## [FeCl5(H2O)]2− in water, octahedral coordination, spin sextet
ωB97M-V/SMD//B3LYP-D4 with no outer waters results
lowest Fe–Cl WBI: 0.33
highest iron–chlorine Wiberg bond order: 0.47
Wiberg index of the iron–water bond: 0.12